DFT results

Calculations on the sodium chromium chloride Na5CrCl8 in Cmmm, no. 65 with r2SCAN+U+rVV10 yield a mean local plus induced spin moment per Cr atom of 3 μ_B. Calculations on the iron zirconium sulfide FeZr2S4 in Cm, no. 8 with r²SCAN yield a mean local plus induced spin moment per Fe atom of 2 μ_B. Calculations on LaCo in R-3m with r²SCAN yield a mean local plus induced spin moment per Co atom of 1.97 μ_B. With r²SCAN, we obtain for Ca3OsN3 in P63/m a mean local plus induced spin moment per Os atom of 1.75 μ_B.